## α-cristobalite SiO2(101) with 4.9 single silanols per nm², reaction O-H* + SiCl4 + NH3 → O-SiCl3* + NH3·HCl (first ligand exchange), 1.63 nm² cell
HSE06-D3(BJ)//r²SCAN+rVV10 with a ωB97M-V cluster correction results
remark: not checked against measurements
ΔE_coads, both molecules before reaction, negative if bound: -1.17 eV
net energy change for adsorption plus surface reaction, starting from separated reactants and excluding product desorption: -2.22 eV

## β-Si3N4(0001) surface with 6.0 Si-H and 6.0 NH groups per nm², etch step (*N)2(*NH)SiH + HF(g) + NH3(g) → (*N)2SiHF···*NH2 + NH3(g) (HF adding across the Si-N back bond (to *NH), with NH3 as the proton's relay), 1.50 nm² cell
HSE06-D3(BJ)//r²SCAN+rVV10 results
remark: not checked against measurements
E_coads (both molecules before reaction, negative when bound): -1.11 eV
relative energy of the separated products (separated reactants = 0): 0.09 eV
energy of reaction from infinitely separated reactants to surface-bound products prior to desorption: -0.12 eV
energy required to desorb the volatile reaction product: 0.21 eV